[DFT-PBEsol] MgTi4S8 (R-3m), P substituting for S (P_S) (3-fold site), 1-in-32 replacement: substitution energy = 1.86 eV
[MACE-MPA-0 (machine-learned potential)] Ti5Nb3CN7 (Cm), W substituting for Nb (W_Nb) (site 2 of 2), 1-in-6 replacement: substitution energy = 1.49 eV
[DFT-r2SCAN] RuO2 (Pa-3), Ni substituting for Ru, 1 in 16: substitution energy = 1.00 eV
[DFT-r2SCAN] InNiO3 (R3c), Co substituting for Ni, 1 in 8 (remark: doubtful: it includes the strain energy of another functional's geometry): substitution energy = -0.22 eV
[r2SCAN+rVV10] Sc2Nb3Ge3 (Amm2), As substituting for Ge (site 2 of 4), 1 in 12 (remark: doubtful: it includes the strain energy of another functional's geometry): substitution energy = -0.50 eV
[vdW-DF-cx] KCu2NbSe4 (Pm), Te substituting for Se (Te_Se) (next to 1 Cu and 1 Nb), 1-in-16 replacement (remark: doubtful: it includes the strain energy of another functional's geometry): substitution energy = 0.74 eV
[DFT-HSE06] MoN (P3m1), W substituting for Mo, 1 in 18 (remark: doubtful: it includes the strain energy of another functional's geometry): substitution energy = 0.34 eV
[DFT-r2SCAN] ZrTiSnS6, Br substituting for S (Br_S) (site 1 of 2) in a sheet, 1-in-24 replacement: substitution energy = -0.61 eV
[DFT (LDA)] Ti3InN (Pm-3m), Y substituting for In (Y_In), 1-in-8 replacement (remark: doubtful: it includes the strain energy of another functional's geometry): substitution energy = 2.10 eV
[MACE-MPA-0 (machine-learned potential)] titanite-type CaGe2O5 (C2/c), Zn substituting for Ca (Zn_Ca), 1-in-4 replacement: substitution energy = 4.52 eV
[PBEsol+D3(BJ)] NaGaGeO4 (I-4), Cd substituting for Ga (Cd_Ga), 1-in-5 replacement (remark: doubtful: it includes the strain energy of another functional's geometry): substitution energy = 4.53 eV
[DFT-PBEsol] ScCuZrSe4 (Imma), Ti substituting for Sc, 1 in 4: substitution energy = 1.30 eV
[DFT-PBEsol] Al2MnWO8 (Cmmm), Ga substituting for Al (Ga_Al), 1-in-4 replacement: substitution energy = 2.97 eV
[r2SCAN+SOC] NbW2Mo (F-43m), Re substituting for W (next to 4 Mo and 4 W), 1 in 16: substitution energy = -0.29 eV
[vdW-DF-cx] Ti6Ir7Al16 (Fm-3m), Pd substituting for Ir (Pd_Ir) (site 1 of 2), 1-in-7 replacement (remark: doubtful: it includes the strain energy of another functional's geometry): substitution energy = 0.15 eV
[vdW-DF3-opt2] Nb3B2 (P4/mbm), In substituting for Nb (In_Nb) (6-fold site), 1-in-18 replacement: substitution energy = 4.07 eV